| compound | symmetry | functional | remark | ΔE_f [eV per atom] |
|---|---|---|---|---|
| Si₃As₃N | P6₃/m, #176 | revTPSS | doubtful: it includes the strain energy of another functional's geometry | -0.03 |
| LuNi₄P₂ | P4₂/mnm, #136 | MACE-MPA-0 (machine-learned potential) | - | -0.84 |
| Sn₃Ge₃Se₂STe₃ | Cm, #8 | LDA | - | -0.32 |
| In4Al2P3Sb3 | Cm | r2SCAN | - | -0.28 |
| GaAl2B2N5 | Cm | rSCAN | doubtful: it includes the strain energy of another functional's geometry | -1.10 |
| BaCa₂F₆ | P3̄m1, #164 | PBEsol | - | -3.89 |
| SnGeSb₂Te₅ | Cm, #8 | MACE-MPA-0 (machine-learned potential) | - | -0.14 |
| Cs₂TiBrI₄Cl | Cm, #8 | LDA | - | -1.65 |
| AgSbS₃ | C2/m, #12 | r2SCAN | - | -0.08 |
| TiWAl4 | Amm2 | LDA | doubtful: it includes the strain energy of another functional's geometry | -0.21 |
| CsPbF3 | Amm2 | PET-MAD-S 1.6 (machine-learned potential) | - | -2.73 |
| CSi₇ | Cm, #8 | r2SCAN | - | 0.15 |